First-principles data

Task: estimate the ωB97M-V//ωB97X-D3(BJ) result for gaseous HfBr(NMe2)3 (name: bromotris(dimethylamido)hafnium) (remark: not checked against measurements).
Answer: vertical ionisation energy (VIE) 8.18 eV and adiabatic ionisation energy 7.50 eV

Q: What does B2GP-PLYP-D3(BJ)//ωB97X-D3(BJ) give for gaseous InO(OH) (name: hydroxooxoindium) (remark: not checked against measurements)?
A: The vertical ionisation energy (VIE) is 9.63 eV, the adiabatic ionisation energy is 9.41 eV, the vertical first electron affinity is 0.75 eV, the EA_ad is 1.26 eV and the VDE of the anion is 2.70 eV.

Q: What does ωB97M-V//ωB97X-D3(BJ) give for gaseous CClBr2I (name: dibromochloroiodomethane)?
A: The vertical ionisation energy (VIE) is 9.65 eV.

Q: What does B2GP-PLYP-D3(BJ)//ωB97X-D3(BJ) give for gaseous Pb(OH)4 (name: tetrahydroxolead) (remark: not checked against measurements)?
A: The vertical ionisation energy (VIE) is 11.19 eV, the adiabatic ionisation energy is 10.30 eV, the vertical first electron affinity is 1.45 eV, the EA_ad is 2.27 eV and the VDE of the anion is 3.35 eV.

Q: What does ωB97M-V//ωB97X-D3(BJ) give for gaseous SiF2(NCO) (name: difluoro(isocyanato)silicon) (remark: not checked against measurements)?
A: The vertical ionisation energy (VIE) is 9.65 eV, the adiabatic ionisation energy is 8.13 eV, the vertical first electron affinity is 1.75 eV, the EA_ad is 2.70 eV and the VDE of the anion is 3.53 eV.

Task: estimate the CCSD(T)//ωB97X-D3(BJ) result for gaseous Et2S (name: diethyl sulfide).
Answer: vertical ionisation energy (VIE) 8.51 eV and adiabatic ionisation energy 8.38 eV

Task: estimate the PBE0-D3(BJ)//ωB97X-D3(BJ) result for gaseous SiF4(NMe3) (name: tetrafluoro(trimethylamine)silicon) (remark: not checked against measurements).
Answer: vertical ionisation energy (VIE) 10.98 eV and adiabatic IP (cation fragments into a weakly bound complex) 7.90 eV

Task: estimate the r2SCAN-D4//ωB97X-D3(BJ) result for gaseous OsBr3 (name: osmium tribromide) (remark: not checked against measurements).
Answer: vertical ionisation energy (VIE) 8.64 eV, adiabatic ionisation energy 8.20 eV, vertical first electron affinity 2.50 eV, EA_ad 2.82 eV and VDE of the anion 3.43 eV

Q: What does ωB97M-V//ωB97X-D3(BJ) give for gaseous GeCl3(NCO) (name: trichloro(isocyanato)germane) (remark: not checked against measurements)?
A: The vertical ionisation energy (VIE) is 11.58 eV, the adiabatic ionisation energy is 11.00 eV, the vertical first electron affinity is 0.42 eV, the EA_ad is 1.93 eV and the VDE of the anion is 3.70 eV.

Q: What does r2SCAN-D4//ωB97X-D3(BJ) give for gaseous Au(C2H4) (name: (ethylene)gold) (remark: not checked against measurements)?
A: The vertical ionisation energy (VIE) is 7.33 eV, the adiabatic ionisation energy is 6.92 eV, the vertical first electron affinity is 0.91 eV, the AEA (anion consists of loosely bound fragments) is 1.67 eV and the VDE of the anion (dissociated into weakly bound fragments) is 2.39 eV.

Q: What does B2GP-PLYP-D3(BJ)//ωB97X-D3(BJ) give for gaseous Al(OiPr)3 (name: triisopropoxoaluminium) (remark: not checked against measurements)?
A: The vertical ionisation energy (VIE) is 10.03 eV, the adiabatic ionisation energy is 9.21 eV, the EA_ad is 0.09 eV and the VDE of the anion is 1.45 eV.

Q: What does r2SCAN-D4//ωB97X-D3(BJ) give for gaseous SiO(OH) (name: hydroxooxosilicon) (remark: not checked against measurements)?
A: The vertical ionisation energy (VIE) is 10.31 eV, the adiabatic ionisation energy is 9.28 eV, the vertical first electron affinity is 1.96 eV, the EA_ad is 2.32 eV and the VDE of the anion is 2.65 eV.

Q: What does ωB97M-V//ωB97X-D3(BJ) give for gaseous RuCp(allyl)(CO) (name: (allyl)(carbonyl)(cyclopentadienyl)ruthenium) (remark: not checked against measurements)?
A: The vertical ionisation energy (VIE) is 7.71 eV and the adiabatic ionisation energy is 7.16 eV.

Q: What does PBE0-D3(BJ)//ωB97X-D3(BJ) give for gaseous ScHCl2 (name: dichlorohydridoscandium) (remark: not checked against measurements)?
A: The vertical ionisation energy (VIE) is 10.57 eV, the adiabatic ionization potential with rearrangement of the cation is 9.09 eV, the vertical first electron affinity is 1.34 eV, the EA_ad is 1.55 eV and the VDE of the anion is 1.82 eV.

Q: What does CCSD(T)//ωB97X-D3(BJ) give for gaseous MoF5(NH2) (name: amidopentafluoromolybdenum) (remark: not checked against measurements)?
A: The vertical ionisation energy (VIE) is 11.78 eV, the adiabatic ionisation energy is 10.40 eV, the vertical first electron affinity is 2.81 eV and the EA_ad is 3.60 eV.

Task: estimate the B2GP-PLYP-D3(BJ)//ωB97X-D3(BJ) result for gaseous CoF (name: cobalt monofluoride) (remark: not checked against measurements; a ground state's spin is unsure).
Answer: vertical ionisation energy (VIE) 8.53 eV, adiabatic ionisation energy 8.47 eV, vertical first electron affinity 1.51 eV and EA_ad 1.58 eV

Task: estimate the r2SCAN-D4//ωB97X-D3(BJ) result for gaseous SeMe(iPr) (name: isopropyl(methyl)selenium) (remark: this method's mean absolute error is over its lab check's limit).
Answer: vertical ionisation energy (VIE) 7.99 eV

Q: What does B2GP-PLYP-D3(BJ)//ωB97X-D3(BJ) give for gaseous SiF3(OPh) (name: trifluoro(phenoxy)silane) (remark: not checked against measurements)?
A: The vertical ionisation energy (VIE) is 9.19 eV and the adiabatic ionisation energy is 8.81 eV.

Task: estimate the B2GP-PLYP-D3(BJ)//ωB97X-D3(BJ) result for gaseous Rh(EtCp) (name: (ethylcyclopentadienyl)rhodium) (remark: not checked against measurements; spin-contaminated).
Answer: vertical ionisation energy (VIE) 6.52 eV

Q: What does PBE0-D3(BJ)//ωB97X-D3(BJ) give for gaseous AlH3 (name: aluminium trihydride)?
A: The vertical ionisation energy (VIE) is 11.14 eV and the adiabatic ionisation energy is 10.22 eV.

Task: estimate the ωB97M-V//ωB97X-D3(BJ) result for gaseous GaS (name: gallium monosulfide) (remark: not checked against measurements).
Answer: vertical ionisation energy (VIE) 9.29 eV, adiabatic ionisation energy 8.84 eV, vertical first electron affinity 2.70 eV and VDE of the anion 2.74 eV

Q: What does PBE0-D3(BJ)//ωB97X-D3(BJ) give for gaseous Rh(thd) (name: (2,2,6,6-tetramethyl-3,5-heptanedionato)rhodium) (remark: not checked against measurements; a ground state's spin is unsure)?
A: The vertical ionisation energy (VIE) is 6.74 eV, the adiabatic ionisation energy is 6.62 eV, the vertical first electron affinity is 0.56 eV, the EA_ad is 0.70 eV and the VDE of the anion is 0.81 eV.

Q: What does ωB97M-V//ωB97X-D3(BJ) give for gaseous AuF2 (name: gold difluoride) (remark: not checked against measurements; not a one-electron transition, so may not be a spectrum's first strong band)?
A: The vertical ionisation energy (VIE) is 12.20 eV.

Q: What does PBE0-D3(BJ)//ωB97X-D3(BJ) give for gaseous In(allyl) (name: (allyl)indium) (remark: not checked against measurements; a structure keeps a stray imaginary mode)?
A: The vertical ionisation energy (VIE) is 7.42 eV, the adiabatic ionisation energy is 6.82 eV, the vertical first electron affinity is 0.18 eV and the EA_ad is 0.26 eV.

Q: What does r2SCAN-D4//ωB97X-D3(BJ) give for gaseous TeO3 (name: tellurium trioxide) (remark: not checked against measurements)?
A: The vertical ionisation energy (VIE) is 12.01 eV, the adiabatic ionisation energy is 11.44 eV, the vertical first electron affinity is 2.47 eV and the VDE of the anion is 4.30 eV.

Task: estimate the PBE0-D3(BJ)//ωB97X-D3(BJ) result for gaseous SiBrI (name: bromoiodosilylene).
Answer: vertical ionisation energy (VIE) 9.11 eV and adiabatic ionisation energy 8.82 eV

Task: estimate the PBE0-D3(BJ)//ωB97X-D3(BJ) result for gaseous InMe2(NHtBu) (name: (tert-butylamido)dimethylindium) (remark: not checked against measurements).
Answer: vertical ionisation energy (VIE) 7.68 eV, adiabatic ionisation energy 7.05 eV, EA_ad 0.31 eV and VDE of the anion 1.03 eV

Task: estimate the r2SCAN-D4//ωB97X-D3(BJ) result for gaseous AlMe3(NCMe) (name: (acetonitrile)trimethylaluminium) (remark: not checked against measurements).
Answer: vertical ionisation energy (VIE) 8.18 eV, adiabatic ionisation energy 7.40 eV, EA_ad 0.63 eV and VDE of the anion 1.91 eV

Q: What does PBE0-D3(BJ)//ωB97X-D3(BJ) give for gaseous Mo(NtBu)2(NMe2)2 (name: bis(tert-butylimido)bis(dimethylamido)molybdenum) (remark: not checked against measurements)?
A: The vertical ionisation energy (VIE) is 6.76 eV, the adiabatic ionisation energy is 6.72 eV, the EA_ad is 0.36 eV and the VDE of the anion is 1.30 eV.

Q: What does B2GP-PLYP-D3(BJ)//ωB97X-D3(BJ) give for gaseous SiHF2 (name: difluorosilyl radical) (remark: not checked against measurements)?
A: The vertical ionisation energy (VIE) is 9.67 eV, the vertical first electron affinity is 0.97 eV and the VDE of the anion is 2.20 eV.

Task: estimate the PBE0-D3(BJ)//ωB97X-D3(BJ) result for gaseous RhCl2Br (name: bromodichlororhodium) (remark: not checked against measurements; a ground state's spin is unsure).
Answer: vertical ionisation energy (VIE) 9.70 eV, adiabatic ionisation energy 9.51 eV, vertical first electron affinity 3.02 eV and EA_ad 4.11 eV

Q: What does CCSD(T)//ωB97X-D3(BJ) give for gaseous GeH2Cl (name: chlorogermyl radical) (remark: not checked against measurements)?
A: The vertical ionisation energy (VIE) is 8.93 eV, the adiabatic ionisation energy is 7.97 eV, the vertical first electron affinity is 1.56 eV, the EA_ad is 2.32 eV and the VDE of the anion is 2.97 eV.